Calculated properties

## As1 Ga1, interstitial Fe, charge +2, spin 2, about C3v symmetry, nucleus: Ga with 4 As at 2.43 to 2.52 Å and 1 Fe at 3.00 Å, 3.0 Å from the atom with the most spin, mean of 3 alike
HSE06 results
spin-up minus spin-down electron count in the atom's Voronoi cell: -0.003 electrons
atomic s spin population ρs (PAW sphere): 0.001 electrons
p-orbital spin population in the atom's PAW sphere: -0.008 electrons
d-orbital spin population in the atom's PAW sphere: 0.004 electrons

## monoclinic HfO2 (P21/c), In at the Hf position next to In at the Hf position, charge -1, spin 1/2, about C1 symmetry, nucleus: Hf with 7 O at 2.01 to 2.26 Å, 3.65 Å from the atom with the most spin
DD-PBE0 on HSE06 geometries results
remark: this charge is never the stable one
spin-up minus spin-down electron count in the atom's Voronoi cell: -0.001 electrons

## Ga1 N1, Fe at the Ga position next to Cd at the Ga position, charge 0, spin 2, about C1 symmetry, nucleus: Cd with 4 N at 2.16 to 2.24 Å, part of the defect, 3.2 Å from the atom with the most spin
PBEsol on HSE06 geometries results
spin-up minus spin-down electron count in the atom's Voronoi cell: 0.004 electrons

## monoclinic ZrO2 (P21/c), W at the Zr position, charge 0, spin 1, about C1 symmetry, nucleus: Zr with 7 O at 2.05 to 2.28 Å, 3.44 Å from the atom with the most spin
r2SCAN on HSE06 geometries results
spin-up minus spin-down electron count in the atom's Voronoi cell: 0.011 electrons

## rutile TiO2 (P42/mnm), Cr on Ti's site, charge 0, spin 1, about C2 symmetry, nucleus: Cr with 6 O at 1.76 to 2.08 Å, part of the defect and with the most spin
DD-PBE0 on HSE06 geometries results
spin-up minus spin-down electron count in the atom's Voronoi cell: 1.968 electrons

## 4H-SiC (P63mc), interstitial Mo, 4H polytype, charge +3, spin 3/2, about C3v symmetry, nucleus: Si with 4 C at 1.84 to 1.99 Å and 1 Mo at 2.55 Å, 2.55 Å from the atom with the most spin, mean of 3 alike
PBEsol on HSE06 geometries results
remark: the ground state is unsure
spin-up minus spin-down electron count in the atom's Voronoi cell: 0.040 electrons

## Si2N2O (Cmc21), Al on Si's site next to P on Si's site, charge -1, spin 1/2, about C1 symmetry, nucleus: P with 1 O at 1.61 Å and 3 N at 1.71 to 1.89 Å, part of the defect and with the most spin
r2SCAN on HSE06 geometries results
remark: this charge is never the stable one
spin-up minus spin-down electron count in the atom's Voronoi cell: 0.442 electrons

## zircon-type HfSiO4, Ti at the Hf position, charge -2, spin 1, about Cs symmetry, nucleus: Si with 4 O at 1.60 to 1.63 Å, 3.53 Å from the atom with the most spin
HSE06 results
spin-up minus spin-down electron count in the atom's Voronoi cell: 0.005 electrons
atomic s spin population ρs (PAW sphere): 0.001 electrons
p-orbital spin population in the atom's PAW sphere: 0.002 electrons
d-orbital spin population in the atom's PAW sphere: 0.001 electrons

## zinc-blende GaP (F-43m), Cd on Ga's site next to Mg on Ga's site, charge -1, spin 1/2, about Cs symmetry, nucleus: P with 2 Ga at 2.30 to 2.31 Å, 1 Mg at 2.49 Å and 1 Cd at 2.52 Å, with the most spin
DD-PBE0 on HSE06 geometries results
spin-up minus spin-down electron count in the atom's Voronoi cell: 0.281 electrons

## Al1 N1, interstitial H next to Hf at the Al position, charge -1, spin 1/2, about C1 symmetry, nucleus: Hf with 1 H at 1.86 Å and 4 N at 2.03 to 2.15 Å, part of the defect and with the most spin
PBEsol on HSE06 geometries results
spin-up minus spin-down electron count in the atom's Voronoi cell: 0.254 electrons

## β-Si3N4 (P63/m), Ag on Si's site, charge 0, spin 3/2, about Cs symmetry, nucleus: Ag with 4 N at 1.97 to 2.05 Å, part of the defect, 1.97 Å from the atom with the most spin
PBEsol on HSE06 geometries results
spin-up minus spin-down electron count in the atom's Voronoi cell: 0.676 electrons

## zinc blende SiGe (F-43m), interstitial F next to B at the Ge position, an ordered alloy, charge -1, spin 1/2, about Cs symmetry, nucleus: Ge with 4 Si at 2.40 to 2.41 Å, 3.25 Å from the atom with the most spin
DD-PBE0 on HSE06 geometries results
remark: this charge is never the stable one; probably depends on the cell's size
spin-up minus spin-down electron count in the atom's Voronoi cell: 0.021 electrons